Formula	Space group	System	Method	Remark	Surface energy γ [J m⁻²]	measured
O₉Sr₂Ta₅	P4/mmm	(001) surface	DFT (r2SCAN)	-	1.2	-
Co₂GaNb	P4/mmm	(100) surface	r2SCAN+rVV10	-	2.3	-
CaO₆SiTe	P312	(112̄2) surface	DFT (r2SCAN)	-	1.2	-
Ra3Zn2Ga	C2/c	(010) surface	DFT (r2SCAN)	-	0.3	-
BiPd₂Po	P6̄m2	(112̄0) surface	r2SCAN+rVV10	-	0.9	-
Zn₃Zr₄	P6/mmm	(101̄2) surface	DFT (r2SCAN)	-	1.7	-
Nb₄₈NiSi₁₅	P1	(110) surface, spin polarisation off	DFT (r2SCAN)	-	2.2	-
Li₃O₄W	P2/c	(100) surface	DFT (r2SCAN)	may be polar	0.8	-
Ag₃Li₃Sn	P6₃/m	(112̄0) surface	r2SCAN+rVV10	-	0.9	-
GeRu₂Ti	Fm3̄m	(100) surface	DFT (r2SCAN)	-	2.9	-
GeRh₃Sm₂	R3̄m	(011̄2) surface	DFT (r2SCAN)	-	1.4	-
ordered As₂Te₂.₅Se₀.₅	Cm	(201̄) surface	r2SCAN+rVV10	-	0.3	-
O₄SZn	F4̄3m	(331) surface	r2SCAN+rVV10	perhaps lowered by a distortion	0.4	-
La5As4Se	Immm	(011) surface	r2SCAN+rVV10	-	1.0	-
MgFe2O4	P4122	(001) surface	r2SCAN+U	may be polar	1.6	-
Ge₃LiTe₄	Cmmm	(221) surface	r2SCAN+rVV10	-	0.4	-
Co	Fm3̄m	(111) surface	DFT (r2SCAN)	-	2.4	Co (Fm-3m): mean surface energy 1.95 J/m² (solid at melting point)
Er3CuGa2Al3	P-62m	(10-10) surface	DFT (r2SCAN)	-	1.4	-
Fe₅Sn₇	I4mm	(101) surface	DFT (r2SCAN)	-	0.7	-
AlBa₃Zn₂	C2/c	(131) surface	DFT (r2SCAN)	-	0.5	-
Mg2VN3	Cmc21	(100) surface	r2SCAN+rVV10	-	1.5	-
K4Au8Ga	C2/m	(001) surface	DFT (r2SCAN)	-	0.5	-
O₃PbSr	P1̄	(111) surface	DFT (r2SCAN)	-	0.7	-
La₃O₁₂Sc₅	Ia3̄d	(100) surface	DFT (r2SCAN)	-	1.3	-
Fe₂MgO₂₄P₆SnTi₂	R3	(21̄1̄6) surface	r2SCAN+U	perhaps lowered by a distortion	0.7	-
Ag₃O₇P₂	Imma	(110) surface	DFT (r2SCAN)	-	0.5	-
CoLuO₃ perovskite	-	(201) surface, spin polarisation off	DFT (r2SCAN)	may be polar	2.0	-
FeLaSi	P4/nmm	(001) surface	DFT (r2SCAN)	-	0.5	-
FeGeMn₄	Cmmm	(001) surface	DFT (r2SCAN)	-	1.6	-
Ge₁₁PtTa₁₈	C2	(201̄) surface	DFT (r2SCAN)	-	1.9	-
I₄NaY	P2/c	(111̄) surface	DFT (r2SCAN)	-	0.1	-
Zr2O	P312	(0001) surface	DFT (PBEsol)	-	1.7	-